Computed values

Within r²SCAN+SOC, Sc4SbTe3 (I4/mmm) (remark: doubtful: it includes the strain energy of another functional's geometry) is found to have a formation energy of -1.27 eV atom⁻¹.

zinc tin antimonide (I-42d) was studied in HSE06, where its formation energy equals -0.12 eV atom⁻¹.

Within PET-OMat-S (machine-learned potential), CoPt6Ni5 (Cmmm) is found to have a formation energy of -0.10 eV atom⁻¹.

Within HSE06, Zr8Bi (I4/mmm) (remark: doubtful: it includes the strain energy of another functional's geometry) is found to have a formation energy of -0.10 eV atom⁻¹.

CdI2-type hafnium(IV) telluride was studied in PET-OMat-S (machine-learned potential) (remark: doubtful: it includes the strain energy of another functional's geometry), where its formation energy equals -0.82 eV atom⁻¹.

ordered Ta0.5Nb1.5C (Pmc21) was studied in PBEsol, where its formation energy equals -0.59 eV atom⁻¹.

Ga2SeSTe (Cc) was studied in WC, where its formation energy equals -0.52 eV atom⁻¹.

Within PET-OMat-S (machine-learned potential), MoCo3Ge4 (R3) is found to have a formation energy of -0.12 eV atom⁻¹.

Ca2Pd3Sb2 (C2/m) was studied in optB88-vdW (remark: doubtful: it includes the strain energy of another functional's geometry), where its formation energy equals -0.77 eV atom⁻¹.

RbCdInI4Br2 (C2) was studied in HSE06, where its formation energy equals -1.04 eV atom⁻¹.

Within PBEsol, V2Mn3Al (P4/mmm) is found to have a formation energy of -0.30 eV atom⁻¹.

Within LDA, Sc2Sb2Se3Te3 (Cm) (remark: doubtful: it includes the strain energy of another functional's geometry) is found to have a formation energy of -0.77 eV atom⁻¹.

Within PET-OMat-S (machine-learned potential), MnPt4Fe5 (P4/m) is found to have a formation energy of -0.16 eV atom⁻¹.

Within TM, PtGeTe (Pca21) (remark: doubtful: it includes the strain energy of another functional's geometry) is found to have a formation energy of -0.46 eV atom⁻¹.

Within optPBE-vdW, Hf3Zr2S8Te2 (Cm) (remark: doubtful: it includes the strain energy of another functional's geometry) is found to have a formation energy of -1.56 eV atom⁻¹.

Within WC, CdHfTiO5 (Cmc21) (remark: doubtful: it includes the strain energy of another functional's geometry) is found to have a formation energy of -2.84 eV atom⁻¹.

Within RPA@r²SCAN, Zr4SeS3 (I4mm) is found to have a formation energy of -1.60 eV atom⁻¹.

Sr3PbGe2Se8 (C2) was studied in PBEsol, where its formation energy equals -1.07 eV atom⁻¹.

Within r2SCAN, TiFeAs (P-62m) is found to have a formation energy of -0.57 eV atom⁻¹.

Co3NiB4 (Cm) was studied in PBEsol, where its formation energy equals -0.43 eV atom⁻¹.

Sc5AgSe4S4 (Imm2) was studied in HSE06, where its formation energy equals -1.82 eV atom⁻¹.

Within optPBE-vdW, CaZn2AlSi (Imm2) (remark: doubtful: it includes the strain energy of another functional's geometry) is found to have a formation energy of -0.34 eV atom⁻¹.

Within MS2, TaVSi (P-62m) (remark: doubtful: it includes the strain energy of another functional's geometry) is found to have a formation energy of -0.50 eV atom⁻¹.

LaIr2GeSi (I4mm) was studied in PET-OMAD-S (machine-learned potential), where its formation energy equals -0.96 eV atom⁻¹.